Calculated properties

Mg<sub>3</sub>ZnN (Pm-3m) / r²SCAN+rVV10 / enthalpy of formation: -0.39 eV atom⁻¹
LiHgVO<sub>4</sub> (Imma) / r²SCAN+U / enthalpy of formation: -1.80 eV atom⁻¹
Ag<sub>2</sub>MgSnS<sub>4</sub> (I-4) / r²SCAN+rVV10 / enthalpy of formation: -0.65 eV atom⁻¹
LuCo<sub>4</sub>B<sub>4</sub> (P4<sub>2</sub>/nmc) / r2SCAN meta-GGA / enthalpy of formation: -0.44 eV atom⁻¹
NbO(PO<sub>4</sub>) (Cmc2<sub>1</sub>) / r2SCAN meta-GGA / enthalpy of formation: -2.69 eV atom⁻¹
Ba<sub>4</sub>GeO<sub>3</sub> (Cmcm) / r2SCAN meta-GGA / enthalpy of formation: -2.20 eV atom⁻¹
Ni(NO<sub>3</sub>)<sub>2</sub> (P-3) / r²SCAN+U+rVV10 / enthalpy of formation: -0.58 eV atom⁻¹; vs experiment: Ni(NO3)2 (phase not stated): formation enthalpy -101.5 kcal/mol (298 K)
IrTa<sub>3</sub>Sb<sub>12</sub>O<sub>32</sub> (P1) / r2SCAN meta-GGA / enthalpy of formation: -1.77 eV atom⁻¹
V2O3 (P2/c) / r2SCAN meta-GGA / enthalpy of formation: -2.57 eV atom⁻¹; vs experiment: V2O3 (R-3c): formation enthalpy -296 kcal/mol (298 K)
Rb<sub>3</sub>BiSe<sub>3</sub> (P2<sub>1</sub>3) / r²SCAN+rVV10 / enthalpy of formation: -1.12 eV atom⁻¹
LaAuSb (P63/mmc) / r2SCAN meta-GGA / enthalpy of formation: -1.12 eV atom⁻¹
La7PmBi7IO32 (P2) / r2SCAN meta-GGA / enthalpy of formation: -2.10 eV atom⁻¹
MgCdS<sub>2</sub> (Pna2<sub>1</sub>) / r²SCAN+rVV10 / enthalpy of formation: -1.23 eV atom⁻¹
NaSrBi6 (Fm-3m) / r²SCAN+rVV10 / enthalpy of formation: -0.31 eV atom⁻¹
NiPdAl<sub>2</sub> (P4/mmm) / r2SCAN meta-GGA / enthalpy of formation: -0.77 eV atom⁻¹
TlZn<sub>8</sub>Te<sub>6</sub>Se<sub>3</sub> (P1), nonmagnetic calculation / r²SCAN+rVV10 / enthalpy of formation: -0.54 eV atom⁻¹
BaBe2WN4 (P31c) / r2SCAN meta-GGA / enthalpy of formation: -1.06 eV atom⁻¹
Fe<sub>3</sub>Al<sub>8</sub> (C2/c) / r2SCAN meta-GGA / enthalpy of formation: -0.22 eV atom⁻¹
Hf<sub>8</sub>Ge<sub>8</sub>Sb<sub>8</sub>H (Pmm2), nonmagnetic calculation / r²SCAN+rVV10 / enthalpy of formation: -0.52 eV atom⁻¹
Be<sub>6</sub>CdH<sub>12</sub> (R-3) / r²SCAN+rVV10 / enthalpy of formation: -0.01 eV atom⁻¹
Sr<sub>6</sub>Bi<sub>2</sub>Se<sub>3</sub> (C2/m) / r2SCAN meta-GGA / enthalpy of formation: -1.68 eV atom⁻¹
PdSe (R-3m) / r2SCAN meta-GGA / enthalpy of formation: -0.24 eV atom⁻¹
Lu<sub>2</sub>Te<sub>3</sub> (R-3m) / HSE06+D3 / enthalpy of formation: -1.48 eV atom⁻¹
InAlF<sub>4</sub> (Cmcm) / r2SCAN meta-GGA / enthalpy of formation: -3.18 eV atom⁻¹